DFT results

Mo(110)-(2×1)-O (θ = 1/2, 3-fold hollow sites), O atom (in C2F3O2; bonded to C) of reacted CF3COOH (split into C2F3O2 (on Mo) and H (on Mo)), adsorbate coverage of 0.89 per nm² | r2SCAN+rVV10 (remark: other products may be lower) | O-C bond distance 1.19 Å | height along the surface normal, measured from the adsorbate-free slab's topmost heavy atom 2.0 Å
BN (space group F-43m, no. 216), missing N atom next to a C atom occupying a N lattice site (V_N–C_N), charge 0, atom: B with 1 C at 1.51 Å and 2 N at 1.52 Å, 1.5 Å from the defect | r2SCAN | QTAIM atomic charge of B in the ground state 1.93 e | shift in the QTAIM atomic charge of B from its value in the defect-free crystal -0.26 e
pristine GaN (10-10) facet, surface Ga atom (bonded to 3 N, and to Cl of the adsorbate; 0.1 Å below the adsorbate-free surface's top heavy atom) beside reacted SiH2Cl2 (split into ClH2Si (on Ga and N) and Cl (on Ga)), adsorbate coverage of 1.01 per nm² | HSE06 ΔSCF on r2SCAN+rVV10 geometries (remark: its lab check passed, but had no case like this; other products may be lower) | Ga 2p3/2 BE shift from the substrate signal 0.47 eV
alpha-quartz GeO2, Al atom occupying a Ge lattice site (Al_Ge), most stable configuration of each charge state | HSEsol (remark: the supercell may bias an open shell's anisotropy; not checked against measurements) | dE_f/dε for biaxial strain in the (001) plane, tension positive, q = 0 -20 meV/% | rate of change of the formation energy with uniaxial-stress tensile strain along [100], q = 0, lowest value over orientations -14 meV/% | strain derivative of the defect formation energy for uniaxial stress along [100] (tensile strain positive), charge state 0, maximum over defect orientations 3 meV/%
OH-terminated amorphous Ta2O5 (4.7 OH nm⁻²), reaction O-H* + SiMe2(NMe2)2 → O-SiMe2(NMe2)* + HNMe2 (SiMe2(NMe2)2 = bis(dimethylamino)dimethylsilane), 1.27 nm² supercell, gas pressure 10 Pa | transition-state theory on rev-vdW-DF2//r2SCAN+rVV10 (remark: not checked against measurements; one patch of a glass that a learned potential made; the slab has a lower form; with estimated vibrations) | Arrhenius-form activation energy for release of the gaseous product from the surface at 250 °C 0.47 eV | decadic logarithm of the rate constant for release of the gaseous product from the surface in s⁻¹ at 250 °C 10.6
InGaZnO4 with an amorphous structure, O atom (bonded to 2 In, 1 Ga and 1 Zn; 3.01 Å from the defect) at interstitial H (charge -1; as a hydroxyl; nearest metals Zn at 2.3 Å, Ga at 2.4 Å, Zn at 2.6 Å, Ga at 2.7 Å and Zn at 2.7 Å) | LAK on r2SCAN geometries (remark: such values missed their lab check; a learned potential made the glass; the structure isn't a minimum in HSE06; it may ionize in a larger cell; metals trap two of the electrons, and in HSE06 such forms are almost never as stable as charge +1; includes a lasting rearrangement of the glass; the sign means little, as η is near 1) | NQCC C_Q for ¹⁷O 1.57 MHz
monoclinic HfO2 (space group P21/c), As on O's site, charge +1, on the O site with 3 Hf at 2.04 to 2.14 Å | r2SCAN (remark: such values missed their lab check) | initial-state chemical shift of the oxygen 1s binding energy for one atom 2.3 Å from the centre of the defect, referenced to the perfect lattice 1.32 eV | initial-state O 1s core-level binding-energy shift relative to the perfect crystal (single atom 2.7 Å from the defect center, lower value of the 2 inequivalent sites at that distance) 0.08 eV | initial-state O 1s core-level binding energy shift relative to the pristine crystal for an atom 2.7 Å from the defect center (higher value of 2 inequivalent site types at that distance) 0.42 eV | initial-state contribution to the O 1s XPS binding-energy shift from the pristine crystal, averaged over 2 atoms 2.8 Å from the defect centre 0.35 eV | initial-state contribution to the O 1s XPS binding-energy shift from the pristine crystal, averaged over 2 atoms 2.9 Å from the defect centre 0.27 eV | initial-state chemical shift of the oxygen 1s binding energy for one atom 3.1 Å from the centre of the defect, referenced to the perfect lattice 0.07 eV
adsorbate-free TiN(100) paired with non-crystalline SiO2 bearing 4.1 OH per square nanometre, initial uptake of (1-ethyl-1,4-cyclohexadiene)(ethylbenzene)ruthenium after the inhibitor aniline (100 Pa; a layer with a one-molecule gap in each cell wherever it stays), 10 Pa precursor partial pressure | transition-state theory on optB88-vdW//r2SCAN+rVV10 (no better than guessing on published processes) (remark: r2SCAN+rVV10 missed its lab check on sticking probabilities; first steps on ideal surfaces, not a film's selectivity; one patch of a glass that a learned potential made; the limits are for a further step that takes 1 s or no time; the reference surface relaxed to a lower form; the slab has a lower form; this approach missed its lab check on selectivity; uptake on SiO2 is rough; uptake on TiN(100) is rough) | lower limit of the base-10 logarithm of the rate of uptake on TiN(100) relative to that on SiO2 at 250 °C -18.8 | lower limit of the base-10 logarithm of the rate of uptake on TiN(100) relative to that on SiO2 at 350 °C -16.6 | upper bound on log10(r_TiN(100)/r_SiO2) at 250 °C -14.2 | upper bound on log10(r_TiN(100)/r_SiO2) at 350 °C -10.7